DFT results

- gadolinium hexaboride (GdB₆) [Pm3̄m]: hybrid DFT (HSE06) computed band gap 0.00 eV
- scheelite-type BaWO4 [I41/a], on the r2SCAN structure: hybrid DFT (HSE06) computed band gap 6.34 eV
- Ca₁₀Ge₁₆B₆O₅₁ [Pba2]: RPBE computed band gap 2.80 eV
- Tl4CdI6 [P4/mnc], on the r2SCAN+rVV10 structure: G₀W₀@PBE computed band gap 3.03 eV; vs expt.: band gap = 2.8 eV
- monoclinic hafnium oxide [P2₁/c], at the r2SCAN geometry: r²SCAN with spin-orbit coupling computed band gap 4.59 eV; vs expt.: band gap = 5.7 eV (monoclinic)
- Bi₁₂TiO₂₀ [I23]: hybrid DFT (HSE06) computed band gap 3.62 eV; vs expt.: band gap = 3.1 eV (sillenite, single crystal)
- Co₃Al₂Si₃O₁₂ [Ia3̄d]: HSEsol computed band gap 4.85 eV
- spinel ZnSc₂S₄, at the r2SCAN geometry: DD-RSH-CAM with spin-orbit coupling computed band gap 2.00 eV; vs expt.: optical gap = 2.1 eV (spinel, optical absorption)
- rutile MnF2 [P42/mnm], on the r2SCAN+U structure: PBE0 computed band gap 5.56 eV; vs expt.: band gap = 9.0 eV (rutile)
- mercurous fluoride (HgF) [I4/mmm]: HSEsol computed band gap 2.42 eV
- B1 lithium bromide, at the r2SCAN geometry: r²SCAN0 computed band gap 7.43 eV; vs expt.: band gap = 7.6 eV (NaCl structure)
- K₃Nb₂AsSe₁₁ [Cc], at the r2SCAN+rVV10 geometry: an optimally tuned hybrid with spin-orbit coupling computed band gap 2.17 eV